Task: estimate the optB88-vdW on rev-vdW-DF2 geometries result for an ordered monolayer of the amine C8H19N (R-NH2 → RNH2*, R = octyl) on bare Al(111) (4.84 molecules per nm², 1 per cell) (remark: this kind of calculation missed its lab check; such changes were mostly too negative; noisy by about 0.05 eV; a thicker slab binds a little more weakly; its size may be too small, as electrons can leak through the layer).
Answer: ΔWF upon coating -2.65 eV

Q: What does BEEF-vdW on rev-vdW-DF2 geometries give for an ordered monolayer of the phosphonic acid C12H11O3P (R-PO(OH)2 → RPO3H* + H*, R = biphenyl-4-yl, H* on a surface anion) on pristine GaN(10-10) (Γ = 3.04 molecules nm⁻², 1/cell) (remark: this kind of calculation missed its lab check; such changes were mostly too negative; protons moved, so the layer isn't quite the equation's product)?
A: The work function shift relative to the uncoated surface, from the vacuum potential step in the absence of band bending is 0.93 eV.

Q: What does r2SCAN+rVV10 on rev-vdW-DF2 geometries give for an ordered monolayer of the thiol C18H38S (R-SH → RS* + ½ H2, R = octadecyl) on adsorbate-free θ-phase TaN(0001) with Ta as the top layer (Γ = 3.84 molecules nm⁻², 2/cell) (remark: this kind of calculation missed its lab check; such changes were mostly too negative)?
A: The ΔWF upon coating is -2.00 eV.

Q: What does optB88-vdW on rev-vdW-DF2 geometries give for an ordered monolayer of the amine C12H27N (R-NH2 → RNH2*, R = dodecyl) on pristine TiC(100) (Γ = 3.57 molecules nm⁻², 1/cell) (remark: this kind of calculation missed its lab check; such changes were mostly too negative; noisy by about 0.05 eV)?
A: The ΔWF upon coating is -2.00 eV.

Task: estimate the r2SCAN+rVV10 on rev-vdW-DF2 geometries result for an ordered monolayer of the carboxylic acid C12H24O3 (R-COOH → RCOO* + ½ H2, R = 11-hydroxyundecyl) on adsorbate-free Ni(111) surface (Γ = 3.85 molecules nm⁻², 1/cell) (remark: this kind of calculation missed its lab check; such changes were mostly too negative).
Answer: ΔWF upon coating -0.72 eV

Q: What does r2SCAN+rVV10 on rev-vdW-DF2 geometries give for an ordered monolayer of the phosphonic acid C11H25O4P (R-PO(OH)2 → RPO3H* + ½ H2, R = 11-hydroxyundecyl) on bare Pt(111) (4.28 molecules per nm², 2 per cell) (remark: this kind of calculation missed its lab check; such changes were mostly too negative)?
A: The ΔWF upon coating is -0.75 eV.

Task: estimate the rev-vdW-DF2 result for an ordered monolayer of the phosphonic acid C7H9O3P (R-PO(OH)2 → RPO3H* + H*, R = benzyl, H* on a surface anion) on pristine (001) facet of monoclinic-phase WO<sub>3</sub> (Γ = 3.69 molecules nm⁻², 2/cell) (remark: this kind of calculation missed its lab check; such changes were mostly too negative; protons moved, so the layer isn't quite the equation's product).
Answer: work function shift relative to the uncoated surface, from the vacuum potential step in the absence of band bending -1.79 eV

Q: What does BEEF-vdW on rev-vdW-DF2 geometries give for an ordered monolayer of the amine C6H7N (R-NH2 → RNH2*, R = phenyl) on adsorbate-free Cu(110) surface (Γ = 3.19 molecules nm⁻², 2/cell) (remark: this kind of calculation missed its lab check; such changes were mostly too negative; a thicker slab binds a little more weakly)?
A: The ΔWF upon coating is -1.46 eV.

Task: estimate the r2SCAN+rVV10 on rev-vdW-DF2 geometries result for an ordered monolayer of the thiol C11H22S (R-SH → RS* + ½ H2, R = undec-10-enyl) on adsorbate-free Ta(110) surface (Γ = 4.35 molecules nm⁻², 1/cell) (remark: this kind of calculation missed its lab check; such changes were mostly too negative).
Answer: ΔWF upon coating -2.24 eV

Q: What does r2SCAN+rVV10 on rev-vdW-DF2 geometries give for an ordered monolayer of C6H6O (R-OH → RO* + ½ H2, R = phenyl) on pristine RuAl(110) (Γ = 3.99 molecules nm⁻², 2/cell) (remark: this kind of calculation missed its lab check; r2SCAN+rVV10's magnetism here may be an artefact; such changes were mostly too negative)?
A: The ΔWF upon coating is -1.32 eV.

Q: What does optB88-vdW on rev-vdW-DF2 geometries give for an ordered monolayer of the phosphonic acid C6H7O3P (R-PO(OH)2 → RPO3H* + H*, R = phenyl, H* on a surface anion) on bare RuO2(110) (2.55 molecules per nm², 1 per cell) (remark: this kind of calculation missed its lab check; r2SCAN+rVV10's magnetism here may be an artefact; such changes were mostly too negative; noisy by about 0.05 eV; without spin, though the layer may be magnetic)?
A: The ΔWF upon coating is -1.07 eV.

Q: What does BEEF-vdW on rev-vdW-DF2 geometries give for an ordered monolayer of the alkene C12H7F17 (C-H* + R-CH=CH2 → C-CH2CH2R*, R = 1H,1H,2H,2H-perfluorodecyl) on diamond(111) with complete H termination of the top C atoms, one H each (Γ = 3.65 molecules nm⁻², 2/cell) (remark: this kind of calculation missed its lab check; such changes were mostly too negative)?
A: The work function shift relative to the uncoated surface, from the vacuum potential step in the absence of band bending is 1.21 eV.